Crystal	Case	Method	Remark	ΔE_seg referenced to the film's central layers (negative if exothermic) [eV per La]
unsupported (111) nanosheet comprising 6 cationic layers of orthorhombic Pca21-Hf0.5Zr0.5O2	polar axis c, Hf and Zr in alternate planes, with 1 × (OH⁻ added on the positive face and H⁺ added on the negative face), doped with 1 La for Hf and 1 interstitial H per 45 Å² cell, dopants in the outermost cation layer at the polarization's negative face	r2SCAN+rVV10	this method missed its lab check	-2.329